{"compound": "tetragonal LiNaBr2", "space_group": "P4/mmm", "method": "PET-OMAD-S (machine-learned potential)", "enthalpy of mixing ΔH_mix from the Fm-3m end members NaBr and LiBr [meV per atom]": 31.65}
{"compound": "Na3LiBr4", "space_group": "Pm-3m", "method": "DFT (PBE)", "remark": "doubtful: the cell and its end members may not have kept one structure", "enthalpy of mixing ΔH_mix from the Fm-3m end members NaBr and LiBr [meV per atom]": 20.31}